Computed values

PBEsol run on Sr2Ag (Pnma), (100) surface, 8.8 Å film finished: vacuum work function = 2.75 eV
HSE06 run on tetragonal Rb₂Cs₂OBr₂ (I4/mmm), neutral interstitial Cu atom (Cuᵢ), 35-atom cell finished: calculated width of the largest electronic gap close to EF = 2.015 eV, calculated energy separation between the highest filled and lowest empty states = 0.000 eV
PBEsol run on L12 NiFe₃, (111) slab, 6.0 Å film finished: electronic density of states near the Fermi level (within about 0.2 eV) = 1.153 states/eV per atom, spin polarization near the Fermi level = -56.76 %, maximum local spin moment = 2.612 Bohr magnetons
PBEsol run on hexagonal K₆AsBi (P-6m2) finished: enthalpy of formation = -0.34 eV/atom
BLYP run on orthorhombic AlAu₂Sr₂ (Fdd2) finished: electronic density of states near the Fermi level (within about 0.4 eV) = 0.579 states/eV per atom
HISS run on tetragonal Nb₂Ti₃CN₄ (I4mm), neutral Ti monovacancy (V(Ti)) (site 3 of 3), 50-atom cell finished: electronic density of states near the Fermi level (within about 0.4 eV) = 0.266 states/eV per atom
PBEsol run on tetragonal Ni₂PdFeN (P4/mmm), substitutional C impurity at the N site (C(N)), 1 in 6 finished: a = 3.756 angstrom, length of lattice vector c = 3.792 angstrom, ⟨d⟩ from the doped site to its 6 NNs = 1.881 angstrom, volume change per atom = 0.205 %
PBEsol run on orthorhombic TiTa₂C₃ (Pmmm), neutral antisite Ti on the Ta sublattice (Ti(Ta)) (site 2 of 3), 48-atom cell, from the pure elements finished: E_form = -0.48 eV
LAK run on trigonal SnLa₂I₂ (P-3m1) finished: calculated Eg (direct) = 0.527 eV
r²SCAN run on tetragonal AgMg₂Ca₃ (P4/mmm), substitutional In impurity at the Mg site (In(Mg)), 1 in 8 finished: substitutional energy = -1.07 eV
HSE06 run on PdNF (P-1), neutral F vacancy, 36-atom cell, from the pure elements (remark: doubtful: it includes the strain energy of another functional's geometry) finished: E_form = 2.97 eV
PBEsol run on Zr2Co2Al (Immm), neutral B interstitial, 30-atom cell, from the pure elements finished: E_form = -0.16 eV
HSE12s run on tetragonal PtNi₂CuTi₈ (I4/mmm) finished: calculated energy band gap = 0.00 eV
vdW-DF run on Ti4C2GeSn (P-6m2), (11-20) surface, 6.2 Å film finished: vacuum work function = 3.16 eV
PET-OMat-S (machine-learned potential) run on orthorhombic MoV₂Ti₃ (Cmmm) (remark: not the ground state) finished: atomic volume = 15.5 A^3/atom
r2SCAN+rVV10 run on tetragonal ordered ZrIn₀.₅Al₀.₅ (P4/mmm), (110) slab, 6.5 Å film finished: γ_surf = 1.67 J/m²